First-principles data

substitutional C at the O site with added H near the interface between amorphous Al2O3 and bixbyite In2O3(001), 0.4 Å into the amorphous Al2O3 from interface 1 by HISS (remark: one site in one model; the passivant doesn't stay bonded at the defect; includes a wider rearrangement of the stack; an unsure charge correction; the same calculation in HSE06 missed its lab check) → transition level above valence band of bixbyite In2O3 (+5/-1) 3.35 eV
a single Ni adatom at an A step (with a square microfacet) of Au(111) by transition-state theory on r²SCAN+rVV10 (remark: this method missed its lab check on barriers) → rate per path of descending the step by a hop (25 °C) 650000 s⁻¹, rate per path of descending the step by a hop (100 °C) 1.5e+07 s⁻¹, rate per path of descending the step by a hop (250 °C) 5e+08 s⁻¹, rate per path of descending the step by a hop (400 °C) 3.5e+09 s⁻¹
monolayer H-terminated Ge(111) (one H per top Ge atom) after uptake of a further 4.8 H atoms per nm², reaction 1/2 H2(g) → H(surface), 1.25 nm² cell by RPBE//r²SCAN+rVV10 (remark: r2SCAN+rVV10 missed its lab check on metals; a rebuilt layer, which a real surface needn't reach) → mean reaction energy (from zero up to this coverage) 0.28 eV, mean reaction energy (from 3.2 per nm² up to this coverage) 0.18 eV
N-doped amorphous In-Ga-O (one N_O, In:Ga = 1:5), mean over sites by HISS (remark: a learned potential made the glass; not checked against measurements, and a related check on crystals missed; a single hole may be bound too weakly) → effective correlation energy U 0.46 eV
HCOOH* dissociation to CHOH* + O* on PF3/Ru(0001) with 2.9 PF3 species/nm², 1.02 nm² cell by harmonic transition-state theory on r²SCAN+rVV10//rev-vdW-DF2 (remark: the same calculation in rev-vdW-DF2 missed its lab check on clean surfaces' barriers; an adsorbed state may be short-lived) → log10 of the backward rate constant in s⁻¹ (300 °C, per site at unit coverages) 1.4
interstitial hydrogen in amorphous indium gallium zinc oxide (In:Ga:Zn = 1:1:2), mean over 6 sites with 2 Zn around the site by HSE (remark: a learned potential made the glass; probably too shallow; leaves out levels buried in the valence band) → filled Kohn-Sham level of H relative to the conduction band minimum (charge -1) -1.94 eV
the first intermediate in the aqueous oxidation of the Si-Si bond of Si(AsH2)(SiH3)(OH)-SiH3 (a cluster model of silicon with arsenic) by H2O2, 3 further explicit waters, etchant at 1 mol/L, multistep oxidation; at this point: adduct by ωB97M-V/SMD//B3LYP-D4 → Si-Si Wiberg bond order (bond to the leaving group) 0.93, intrinsic atomic orbital charge on the central Si 0.83 e, intrinsic atomic orbital charge on the leaving Si 0.33 e
bare θ-TaN(0001), ending in Ta, ordered monolayer of the phosphonic acid C10H6F17O3P (R-PO(OH)2 → RPO3H* + ½ H2, R = 1H,1H,2H,2H-perfluorodecyl), 3.36 molecules per nm², 1 per cell by rev-vdW-DF2 (remark: this kind of calculation missed its lab check; such tilts were far too large; a packing that reacted further is lower, so the layer may not last) → tilt of the tails from the surface normal 21 degrees
cleavage of the Si–O bond in Si(CH3)(OH)2-OSiH3, a molecular model of low-k organosilicate glass, by aqueous H3PO4, no further explicit waters, etchant at 1 mol/L, direct path with no adduct by LC-ωPBE-D3(BJ)/SMD//B3LYP-D4 (remark: this method missed its lab check; the change with temperature is unreliable) → log10 of the Eyring rate per bond in s⁻¹ (80 °C, 1 mol/L of etchant) -3.0, log10 of the Eyring rate per bond in s⁻¹ (160 °C, 1 mol/L of etchant) -1.8
bare Mo(110), C atom (in C10H9Ni; bonded to H and 2 C, and to 2 Mo of the surface) of reacted NiCp2 (split into C10H9Ni (on Mo) and H (on Mo)), coverage 0.89 per nm² by r²SCAN on r²SCAN+rVV10 geometries (remark: other products may be lower) → Bader charge of C (ground state) -0.40 e, Bader charge of C (with the core hole, counting its charge) -1.24 e, adsorbate's gain of Bader electrons with the core hole (which overstates the charge transfer) 0.86
wet-etch step in which HF in water breaks the Si-O bond of the SiGe cluster model Si(GeH3)3-OH, 3 further explicit waters, etchant at 1 mol/L, associative path by PBE0-D3(BJ)/SMD//B3LYP-D4 (remark: this method missed its lab check) → Gibbs energy barrier at 25 °C (largest rise from the reactants or any minimum reached first) 63.6 kJ/mol, log10 of the Eyring rate per bond in s⁻¹ (25 °C, 1 mol/L of etchant) 1.6
non-crystalline SiO2 on top of a single MoS2 monolayer, S atom (bonded to 3 Mo at 2.36 to 2.37 Å; 0.7 Å from the defect's centre; 1.7 Å into the monolayer MoS2 from the interface) at an S vacancy (charge -1; spin moment 1 μB; 1.5 Å into the monolayer MoS2 from the interface) in a stack by r²SCAN ΔSCF on HSE06+D3(BJ) geometries (remark: atoms' shifts narrowly missed their lab check; one small model of the interface; the mean of any spin-split line; includes a wider rearrangement of the stack; atoms move off their sites) → core-level S 2p binding-energy shift (relative to the mean line inside the monolayer MoS2 without the defect) -0.40 eV
TaB2 [P6/mmm], La migration by the vacancy mechanism, on Ta's site, paired with a vacancy of Ta by r²SCAN (remark: this method missed its lab check; the ideal crystal is unstable in this method) → activation energy of diffusion at a fixed vacancy concentration 5.86 eV
the gas-phase protolysis Sc(MeCp)3 + CH3OH → Sc(CH3O)(MeCp)2 + MeCpH, MeCpH: 1-methylcyclopentadiene by transition-state theory with Eckart tunneling on PBE0-D3(BJ)//ωB97X-D3(BJ) (remark: the same calculation in ωB97M-V missed its lab check on rates; overstated, as the saddle lies below the reactants) → log10 of the rate constant in cm³ molecule⁻¹ s⁻¹ (100 °C, high-pressure limit) -10.6, log10 of the rate constant in cm³ molecule⁻¹ s⁻¹ (200 °C, high-pressure limit) -11.5, log10 of the rate constant in cm³ molecule⁻¹ s⁻¹ (300 °C, high-pressure limit) -12.0, log10 of the rate constant in cm³ molecule⁻¹ s⁻¹ (400 °C, high-pressure limit) -12.3
monoclinic zirconia [P21/c, monoclinic], Ti_{Zr}-Si_{Zr} complex, charge +1, spin 1/2, about C1 symmetry, nucleus: O with 1 Si at 1.67 Å and 2 Zr at 2.46 to 2.64 Å, 2.14 Å from the atom with the most spin by HSE (remark: a lower, rearranged state exists) → principal ¹⁷O hyperfine value (smallest in size) -7.09 MHz, principal ¹⁷O hyperfine value (middle in size) -8.27 MHz, principal ¹⁷O hyperfine value (largest in size) -208 MHz, core-polarization part of the isotropic ¹⁷O hyperfine coupling 57.2 MHz
S on Si's site with added H near the interface of Si3N4 on Si(001), 3.3 Å into the Si from interface 1 by HISS (remark: one site in one model; a metastable level in HSE06; the same calculation in HSE06 missed its lab check) → transition level above valence band of Si (+3/+2) 0.33 eV